First-principles data

Sr3Cu4Ga4 in I-43m; r²SCAN; R(450 nm) 54 %; R(550 nm) 62 %; R(633 nm) 56 %; R(650 nm) 56 %